Simulation summary

We ran r2SCAN+rVV10 with HSE06 band edges on P63/mmc BN(0001) on R-3m RbLaO2(0001) and found that its band offset VBM(BN) − VBM(RbLaO2) is -4.03 eV and its band offset CBM(BN) − CBM(RbLaO2) is -3.26 eV.
We ran r2SCAN+rVV10 on Cmcm InVO4(001) on P31c Ge3N4(10-10) and found that its work of separation is 1.69 J/m², its shortest interatomic distance across the interface is 1.76 Å and its interface dipole is 0.598 eV.
When P41212 TeO2(100) on P42/mnm MgF2(100), fit 2 is calculated with r2SCAN+rVV10 with HSE06 band edges, the band offset VBM(TeO2) − VBM(MgF2) is 5.01 eV and the band offset CBM(TeO2) − CBM(MgF2) is -0.494 eV.
When CdGa2SnAs4 (space group #82) is calculated with DFT (r2SCAN), the shear modulus μ is 35 GPa and the modulus of elasticity in tension is 89 GPa.
We ran r2SCAN+rVV10 with HSE06 band edges on a cubic ScAs (100) contact to cubic InP (100) (remark: this method failed a lab check: a barrier's change between two metals on one substrate) and found that its Schottky barrier Φn is 0.866 eV and its Schottky barrier Φp is 0.516 eV.
When F-43m ZnSe(100) on P4/nmm BiOBr(001) is calculated with r2SCAN+rVV10, the work of separation is 0.383 J/m², the shortest interatomic distance across the interface is 3.02 Å and the interface dipole is 0.480 eV.
We ran r2SCAN+rVV10 on orthorhombic NiB (010)/cubic CaO (100) and found that its shortest interatomic distance across the interface is 2.05 Å and its interface dipole is 2.39 eV.
When Fm-3m DyH2(111) on Fm-3m Al(111), fit 2 is calculated with r2SCAN+rVV10, the work of separation is 1.53 J/m², the shortest interatomic distance across the interface is 2.45 Å and the contact potential is -1.22 eV.
We ran hybrid DFT (HSE06) on InGa2N3 (space group #36) and found that its theoretical bandgap is 2.16 eV.
When a Ti3La/a-ZrO2 stack is calculated with DFT (r2SCAN) (remark: a learned potential made the glass), the workfunction of the detached gate metal is 2.99 eV and the unrelaxed work of adhesion is 3.86 J/m².
When cubic Na2S (111)/hexagonal WSe2 (0001) is calculated with r2SCAN+rVV10, the work of separation is 0.274 J/m², the shortest interatomic distance across the interface is 3.05 Å and the interface dipole is -0.604 eV.
When P212121 BeO2H2(001) on Fm-3m PbTe(110), fit 3 is calculated with r2SCAN+rVV10, the work of separation is 0.404 J/m², the shortest interatomic distance across the interface is 2.56 Å and the interface dipole is -0.544 eV.
When the Ir (001)/fluorite-structured CaF2 (111) interface is calculated with r2SCAN+rVV10 (remark: this method failed a lab check: a work of adhesion's change between two substrates), the work of separation is 0.520 J/m², the effective work of adhesion min(W_sep, 2γ_metal) is 0.521 J/m² and the wetting angle is 149 °.
We ran r2SCAN+rVV10 on Cmcm Y3Ge4(001) on P-3m1 CaMg2As2(0001) (remark: this method failed a lab check: work of separation) and found that its work of separation is 1.21 J/m².
We ran r2SCAN with HSE06 band edges on a Cr contact to InP (001) (remark: this method failed a lab check: a barrier's change between two contacts on one III–V crystal; this method failed a lab check: a barrier's change between two nitrides or other such compounds on Si or Ge) and found that its Schottky barrier Φn is 0.376 eV and its Schottky barrier Φp is 0.960 eV. In the lab, Cr on InP shows a Schottky barrier for electrons of 0.45 eV (300 K, n-type; average where reported values spread).
We ran HSE06+SOC on the Ge/Si1−xGex (x = 0.8125) heterojunction on Ge(001) and found that its band offset CBM(Si0.1875Ge0.8125) − CBM(Ge) is -0.00922 eV, its band offset VBM(Ge) − VBM(Si0.1875Ge0.8125) is 0.117 eV, its theoretical band gap Eg of Ge is 0.716 eV and its theoretical band gap Eg of Si0.1875Ge0.8125 is 0.824 eV.
When cubic TiN (100)/tetragonal MgTa2O6 (100) is calculated with r2SCAN+rVV10 (remark: this method failed a lab check: work of separation), the work of separation is 0.838 J/m².
We ran r2SCAN+rVV10 on cubic PtIn2 (111)/TiSi2 (021) (Cmcm) and found that its work of separation is 1.79 J/m², its shortest interatomic distance across the interface is 2.45 Å and its contact potential is -0.697 eV.
We ran r2SCAN+rVV10 with HSE06 band edges on a cubic TiN (100) contact to tetragonal TaBO4 (110) (remark: this method failed a lab check: a barrier's change between two metals on one substrate) and found that its Schottky barrier Φn is 0.710 eV and its Schottky barrier Φp is 4.58 eV.
When Ga4GeSb2Se (space group I-42m) is calculated with r2SCAN+rVV10, the magnetic moment per atom is 0.00 Bohr magnetons per atom.
We ran HSE06 with r2SCAN's spin-orbit shift on a vertical MgBr2/ZrS3 heterostructure of monolayers and found that its theoretical band gap Eg of ZrS3 is 2.01 eV and its theoretical band gap Eg of MgBr2 is 5.90 eV.
We ran HSE06 with spin-orbit coupling where it matters, at 300 K on Ca6Sn2O (space group Fm-3m) and found that its conduction-band DOS effective mass from HSE06 is 0.39 m_0.
When orthorhombic Ir2Si (100)/tetragonal Ba2PbO4 (112) is calculated with r2SCAN+rVV10, the shortest interatomic distance across the interface is 1.62 Å and the interface dipole is 1.30 eV.
We ran r2SCAN+rVV10 with HSE06 band edges on a tetragonal Nb3Si2 (110) contact to trigonal MgCl2 (0001) (remark: this method failed a lab check: a barrier's change between two metals on one substrate) and found that its Schottky barrier Φn is 1.99 eV and its Schottky barrier Φp is 5.02 eV.